Calculated properties

BiIrWO6 (P312) was studied in r²SCAN, where its net magnetic moment μ equals 0.00 μB per atom.